Crystal	Space group	Case	Functional	Result
In2GaN3	Cmc21	carriers: electrons	PBEsol, with HSE06's band energies	electron mobility along the highest-mobility axis (full matrix elements) 3900 cm²/(V s); n-type weighted mobility μn(md*/m0)^(3/2) 140 cm²/(V s); electron transport lifetime τtr 250 fs; absolute value of the Seebeck coefficient S at n = 10¹⁸ cm⁻³ (n-type, same model) 190 μV/K; percentage of n-type resistivity due to acoustic-phonon scattering, rounded to the nearest 5% 20 %; electron density-of-states effective mass (HSE06) 0.12 mₑ
CuPt-ordered InGaP2	R3m	carriers: electrons	PBEsol, with HSE06's band energies	electron mobility along the highest-mobility axis (full matrix elements) 3400 cm²/(V s); electron mobility perpendicular to the c axis in a tetragonal, trigonal or hexagonal crystal 3400 cm²/(V s); electron mobility along the c axis of a tetragonal, trigonal or hexagonal crystal 2300 cm²/(V s); n-type weighted mobility μn(md*/m0)^(3/2) 130 cm²/(V s); electron transport lifetime τtr 230 fs; absolute value of the Seebeck coefficient S at n = 10¹⁸ cm⁻³ (n-type, same model) 190 μV/K